Calculated properties

Q: What does PBEsol on HSE06 geometries give for C on Si's site next to N on C's site in 3C-SiC [F-43m] (3C polytype, charge 0, spin 1/2, about C3v symmetry, nucleus: Si with 4 C at 1.87 to 1.94 Å, 3.05 Å from the atom with the most spin, mean of 6 alike)?
A: The site spin magnetisation (Voronoi-cell integration) is 0.017 electrons.

Q: What does RPBE//r2SCAN+rVV10 give for the removal of one surface atom as H2O(g) on surface-hydroxylated bixbyite Y2O3(111) (3.1 × 10¹⁴ bridging OH/cm²) after HF uptake of 1.0 × 10¹⁴ cm⁻² (1.94 nm² cell) (remark: not checked against measurements; a rebuilt layer, which a real surface needn't reach; an upper bound)?
A: The E_rem, lowest value among the sites found, any ligands sourced from the surface is 1.43 eV.

Q: What does r2SCAN+rVV10 give for Hf(NMe2)4 adsorbed on amorphous Si3N4 with 4.3 F and 4.3 NH per nm² (coverage 0.86 per nm², intact) (remark: one small patch, and a learned potential made the glass; the surface is metastable, as it has a lower form)?
A: The shortest bond length between an Hf atom of the adsorbate and an N atom of the surface is 2.37 Å, the shortest bond length between an N atom of the adsorbate and an Si atom of the surface is 1.96 Å, the largest Hf-N bond length change upon adsorption is 0.277 Å and the largest C-N bond length change upon adsorption is 0.032 Å.

Q: What does DFT-r2SCAN give for B at the Mg position next to B at the Mg position in MgO [Fm-3m, cubic] (charge -1, C2v symmetry, local vibrational mode: the 3rd highest of 5, shared by the defect's B and B) (remark: its lab check passed, but had no case like this)?
A: The isotopic shift of the harmonic frequency on replacing both ¹¹B atoms of the defect with ¹⁰B is 25.6 cm^-1.

Q: What does DFT-PBEsol give for a perovskite BaTiO3 supercell of 8 formula units with 1 Ti replaced by Zn and 1 O removed (lowest arrangement found, stress-free, space group Cm, pseudocubic axes a ≤ b ≤ c) (remark: not checked against measurements; includes local shifts around the defects)?
A: The average polar displacement of Ti along a is 0.056 Å, the site-averaged Ti polar displacement δb is 0.056 Å and the average Ti polar off-centering along c is 0.068 Å.

Task: estimate the LAK on r2SCAN geometries result for InP (F-43m) with Ca on 3.12% of the In sites (6.1×10²⁰ cm⁻³) (periodic array of neutral dopants, at the undoped r2SCAN+rVV10 lattice, no spin-orbit coupling) (remark: not checked against measurements).
Answer: ratio of doped to pristine band group velocity at the Fermi level, with supercell folding corrected for 0.82, fraction of spectral weight remaining in the unfolded band at the Fermi surface (FS) 85 %, relative Ca weight in the band's Fermi-surface states 2.3 % and projection of the pristine host band onto the atom the dopant replaces, at the Fermi surface 0.8 %

Task: estimate the r2SCAN+rVV10 result for a slab model of the orthorhombic Pbcn ZrO2 (110) surface (free-standing, 6 cation layers) (indexed on a 5.0 × 5.6 × 5.2 Å cell, bare, held to its symmetry) (remark: not checked against measurements; the Pbcn crystal isn't quite a minimum; keeps its phase only while its symmetry is held; the k-mesh can miss a band edge).
Answer: average ionization potential of the two surfaces 6.47 eV, mean of the top- and bottom-surface EAs 2.13 eV and computed band-gap energy (counting any surface states) 4.3 eV

Task: estimate the DFT-HSE06 result for a Si vacancy next to Zr at the Si position in α-quartz SiO2 (net spin 1 μB at charge -1 and 0 μB at charge -2) (remark: the same atoms are lower as another defect; it has rearranged away from the named sites; such values missed their lab check).
Answer: free-to-bound emission linewidth at 0 K (electron capture in charge state -1) 0.69 eV and emission FWHM at 0 K for hole capture in charge state -2 0.66 eV

Q: What does binary-encounter-Bethe (BEB) theory on G0W0 levels//ωB97X-D3(BJ) give for gaseous Mg(OH)(hfac) (name: (hexafluoroacetylacetonato)(hydroxo)magnesium) (remark: not checked against measurements)?
A: The electron-impact ionization rate constant (Maxwellian EEDF, Te = 2 eV) is 2.2e-16 m³/s, the electron-impact ionization rate constant (Maxwellian EEDF, Te = 3 eV) is 2.2e-15 m³/s, the electron-impact ionization rate constant (Maxwellian EEDF, Te = 5 eV) is 1.7e-14 m³/s and the electron-impact ionization rate constant (Maxwellian EEDF, Te = 10 eV) is 1.1e-13 m³/s.

Q: What does ωB97X-D3(BJ) give for the transition state of the gas-phase protolysis MoO(CH3O)3Cl + CH3OH → MoO(CH3O)4 + HCl (singlet path)?
A: The Mo···Cl separation in the bond undergoing cleavage is 3.32 Å, the breaking-bond Mo-Cl MBO is 0.20, the H···O separation in the bond undergoing cleavage is 1.40 Å, the breaking-bond H-O MBO is 0.21, the r_Mo–O (forming bond) is 2.00 Å and the forming-bond Mo-O Mayer BO is 0.66.

Task: estimate the PBEsol on rescaled r2SCAN geometries result for a free-standing 0.62 nm thick (110) film of CoSi [P2_13, cubic] (12 atomic layers, both faces Si-terminated and cut 0.58 Å above the next Co/Si layer, with 3.7 F atoms/nm² adsorbed in an ordered layer on the top face, 300 K, current along [1-10]) (remark: not checked against measurements; functionals differ widely on its moments).
Answer: ballistic electrical conductance per unit transverse length 3.03 G₀/nm, ballistic electrical conductance divided by cross-section area 0.379 ×10¹⁵ S/m², bulk-normalized ballistic conductance per area 4.98, electrical conductivity normalized to the bulk value for the same constant relaxation time 5.49, ratio of majority-spin to total ballistic conductance 64 % and fraction of the adsorbate-free film's ballistic conductance along the same lattice direction 0.962

Task: estimate the DFT-PBEsol result for Sc at the Al position in sapphire (Al2O3) (charge -1, 1 unpaired electron) (remark: sensitive to a small gap between the defect's levels).
Answer: longitudinal force constant ΦL(Sc–O) for the 3 O atoms nearest to Sc 8.6 eV/Å² and bond-stretching force constant k between Sc and its 4th through 6th closest O atoms 4.7 eV/Å²

Q: What does DFT-PBEsol give for t-phase ZrO2 (space group P42/nmc) with 6.25 cation% Y and 3.12 cation% Mo (stress-free, one quasi-random Zr29Y2MoO64 cell) (remark: the same calculation in r2SCAN+rVV10 missed its lab check)?
A: The mean static k value at fixed strain is 39.6, the smallest principal static relative permittivity, strain-clamped is 25.1, the intermediate principal static dielectric constant (strain-clamped) is 42.0 and the highest principal static relative permittivity at constant strain is 51.7.

Task: estimate the DFT-HSE06 result for a Mn interstitial defect next to a substitutional Ga impurity in diamond cubic Si (charge 0, spin 2, about Cs symmetry, nucleus: Si with 4 Si at 2.33 to 2.42 Å and 1 Mn at 2.49 Å, 2.49 Å from the atom with the most spin, mean of 2 alike) (remark: the isotropic part lacks core polarization).
Answer: ²⁹Si A-tensor principal component of least magnitude 5.61 MHz, median-magnitude eigenvalue of A(²⁹Si) 5.76 MHz and silicon-29 hyperfine interaction along the principal axis of strongest coupling 8.77 MHz

Task: estimate the DFT-r2SCAN result for an O atom (bonded to 3 Ga; 2.59 Å from the defect) at interstitial H (charge -1; as a hydroxyl; nearest metals Ga at 2.4 Å, Ga at 2.6 Å, Ga at 2.8 Å, Ga at 2.8 Å and Ga at 2.9 Å) in amorphous Ga2O3 (a-Ga2O3) (remark: such values missed their lab check; a learned potential made the glass; metals trap two of the electrons).
Answer: electric quadrupole coupling constant C_Q of the O-17 nucleus 5.62 MHz and EFG asymmetry parameter η 0.14

Task: estimate the LAK on r2SCAN geometries result for an In atom (neighbours O at 2.04, 2.06, 2.17, 2.22 and 2.57 Å; nearest metal Ga at 3.23 Å; 4.25 Å from the defect) at an O vacancy holding one H (charge 0; as H on metal; the missing O was bonded to 1 In, 1 Ga and 1 Zn; nearest metals In at 1.9 Å, Ga at 1.9 Å, Zn at 2.3 Å, Ga at 3.5 Å and Ga at 3.7 Å) in amorphous In-Ga-Zn oxide (In:Ga:Zn = 1:4:1) (remark: not checked against measurements; a learned potential made the glass; it may ionize in a larger cell; the isotropic part lacks core polarization; this form is never the stable one in HSE06).
Answer: isotropic part of the ¹¹⁵In hyperfine tensor 794 MHz, A_min(¹¹⁵In) (hyperfine principal value of smallest magnitude) 789 MHz, ¹¹⁵In HFCC (intermediate-magnitude principal component) 792 MHz and ¹¹⁵In hyperfine coupling tensor principal component (largest in magnitude) 801 MHz

Task: estimate the ωB97M-V/C-PCM//B3LYP-D4 result for the aqueous cleavage of the Si-Sb bond of SiH2(OH)-SbH2 (a cluster model of antimony-doped silicon) by water (helped by H3PO4) (3 further explicit waters, etchant at 1 mol/L, direct path with no adduct) (remark: this method missed its lab check).
Answer: activation free energy at 25 °C (largest rise from the reactants or any earlier minimum) 75.1 kJ mol⁻¹ and per-bond log10 TST rate (rate in s⁻¹) for 1 M etchant at T = 25 °C -0.4

Task: estimate the r2SCAN-D4//ωB97X-D3(BJ) result for the gas-phase proton-transfer reaction GeH4 + (CH3)3CNH2 → GeH3NHC(CH3)3 + H2 (remark: the same calculation in ωB97M-V missed its lab check on activation energies).
Answer: activation enthalpy at 298 K relative to the separated reactants on the singlet surface 179.9 kJ mol⁻¹

Q: What does DD-r2SCAN give for Ta at the Hf position next to F at the O position in ordered Hf0.5Zr0.5O2 [Pc, monoclinic] (an ordered alloy, in its lowest form at each charge) (remark: not checked against measurements)?
A: The relaxation volume (charge state -2, electron reservoir at the VBM) is 3.7 Å³, the relaxation volume ΔV_rel of the -2 charge state, Fermi energy at the conduction band edge is -0.6 Å³, the strain derivative of the defect formation energy, dE_f/dε, for biaxial tension in the (001) plane, q = -2, EF at the VBM is 3 meV/% and the formation energy change per unit tensile strain under [100] uniaxial stress, q = -2, EF at the valence band maximum is 68 meV/%.

Q: What does r2SCAN-D4/SMD//B3LYP-D4 give for the aqueous reaction Si(NH2)3(OSi(OH)3) + H3PO4 → Si(OH)(NH2)3 + Si(OH)3(OP(O)(OH)2) (undissociated molecules at 1 mol/L in pure water, no explicit solvent) (remark: checked against only a few measurements)?
A: The change in Gibbs energy on reaction at 25 °C is 16.0 kJ mol⁻¹.

Q: What does binary-encounter-Bethe (BEB) theory on Hartree-Fock orbitals with an ωB97M-V threshold give for gaseous TiCl2(NH2) (name: amidodichlorotitanium) (remark: not checked against measurements)?
A: The total electron-impact ionization cross section at 10 eV is 0.0839 Å² and the total electron-impact ionization cross section at 12 eV is 0.224 Å².

Q: What does RPBE on r2SCAN geometries give for vacancy-mediated migration of Zn in ZrB2 [P6/mmm, hexagonal] (on Zr's site, paired with a vacancy of Zr) (remark: not checked against measurements; activation energies built on it missed their lab check)?
A: The Em in the (001) plane is 4.34 eV, the upper bound on the 3D migration barrier is 7.86 eV and the E_saddle,max (solute hops) − E_min (solute–vacancy pair) is 0.09 eV.

Q: What does DFT-PBEsol give for Sb-doped Σ11 (332)[1-10] symmetric tilt grain boundary in bcc Mo (one solute atom per 0.93 nm²) (remark: only its sign in r2SCAN was checked against measurements)?
A: The solute-induced change in the work of separation per solute atom in the Rice-Wang model, lowest-energy site on either fracture surface (negative = embrittling) is -2.42 eV.

Q: What does harmonic transition-state theory on r2SCAN+rVV10//rev-vdW-DF2 give for the reaction Ta(N(CH3)2)5* + H* → Ta(N(CH3)2)4* + HN(CH3)2* on N-terminated ε-TaN(10-11) (remark: the same calculation in rev-vdW-DF2 missed its lab check on barriers; the barrier may be far too high, as the path may not begin at the reactant's lowest pose; only an estimate, as no saddle converged)?
A: The 200 °C forward rate constant per site at unit coverages, log10(k/s⁻¹) is -5.7, the 300 °C forward rate constant per site at unit coverages, log10(k/s⁻¹) is -2.2, the 400 °C forward rate constant per site at unit coverages, log10(k/s⁻¹) is 0.2 and the log10 of the reverse rate constant in s⁻¹ at 300 °C, per site at unit coverages is -15.9.

Task: estimate the DFT-r2SCAN result for C diffusion in the Σ9 symmetric tilt grain boundary of fcc Ir with (114) boundary plane and [1-10] tilt axis (remark: this method missed its lab check).
Answer: energy change on segregation from the lowest-energy site in bulk Ir (negative if energetically favourable) -1.83 eV

Task: estimate the r2SCAN+rVV10 result for Lu-substituted GaN in the layered hexagonal phase, kept flat, with Lu at 33.3% cation-site occupancy (clamped to the wurtzite phase's (0001) plane at +2% biaxial strain, one quasi-random Ga32Lu16N48 cell).
Answer: volume per cation site 24.57 Å³, c/a 1.412 and mean of the two in-plane normal stresses (positive in tension) -8.5 GPa

Q: What does ωB97X-D3(BJ) give for the gas-phase ligand exchange WH3Cl2 + SiH4 → WH4Cl + SiH3Cl?
A: The r_W–H (new bond in product 1) is 1.70 Å, the MBO(W–H) for the new bond in the first product is 0.98, the charge on W in the first product from Hirshfeld population analysis is 0.42 e, the d(Si–Cl) of the new bond in the second product is 2.05 Å, the MBO(Si–Cl) for the new bond in the second product is 1.13 and the Hirshfeld partial charge q(Si) in the second product is 0.34 e.

Task: estimate the transition-state theory on RPBE//r2SCAN+rVV10 result for the reaction H2O → OH* + H* (dissociative adsorption) on clean (0001) surface of Re (1.05 nm² cell) (remark: r2SCAN+rVV10 missed its lab check on barriers).
Answer: lg(r/s⁻¹) per free surface site, gas → TS, 1 Torr, 100 °C -4.3, lg(r/s⁻¹) per free surface site, gas → TS, 1 Torr, 200 °C -2.9, lg(r/s⁻¹) per free surface site, gas → TS, 1 Torr, 300 °C -1.9 and lg(r/s⁻¹) per free surface site, gas → TS, 1 Torr, 400 °C -1.2

Task: estimate the LAK on r2SCAN geometries result for the 3C polytype of SiC (F-43m) with vanadium substituting for 3.12% of the silicon at a dopant density of 1.5×10²¹ cm⁻³ (periodic array of neutral dopants, at the undoped r2SCAN lattice, site symmetry -42m, no spin-orbit coupling) (remark: not checked against measurements; another form is close in energy, and other methods may prefer it).
Answer: impurity scattering potential for electrons (rms matrix element times cell volume) at q = 1.44 Å⁻¹ and 0.00 eV from the conduction band edge 4 eV Å³

Q: What does r2SCAN+rVV10 give for vacancy-compensated Ca-doped ZrO2 (monoclinic, P21/c) with 6.25% Ca on cation sites and 3.12% vacancies on O sites (clamped to the polar phase's (001) plane at +2% biaxial strain, in its own lowest orientation, one quasi-random Zr30Ca2O62 cell)?
A: The Q_Bader(Ca), mean is 1.57 e, the Q_Bader(Zr), mean is 2.68 e and the Q_Bader(O), mean is -1.35 e.

Task: estimate the RPBE-D3//r2SCAN+rVV10 result for SiMe3(NMe2) adsorbed on fluorinated rutile GeO2(110), with 5.6 terminal F and 5.6 bridging F per nm² (coverage 0.93 per nm², intact) (remark: not checked against measurements; the gap nearly closes, so it's sensitive to the cell and method; depends on the slab's thickness).
Answer: adsorption energy, defined as E(adsorbate/surface) − E(surface) − E(free adsorbate) -0.95 eV

Task: estimate the DD-PBE0 on HSE06 geometries result for Mg at the Ti position next to Al at the Ti position in rutile (TiO2) (charge 0, spin 1/2, about C1 symmetry, nucleus: O with 1 Ti at 1.80 Å, 1 Al at 1.85 Å and 1 Mg at 2.04 Å, 2.5 Å from the atom with the most spin) (remark: a lower, rearranged state exists).
Answer: Fermi contact hyperfine coupling a_iso of ¹⁷O 1.03 MHz, ¹⁷O dipolar hyperfine coupling T (A∥ = a_iso + 2T) -6.32 MHz, ¹⁷O quadrupole coupling constant 1.60 MHz and site spin magnetisation (Voronoi-cell integration) 0.039 electrons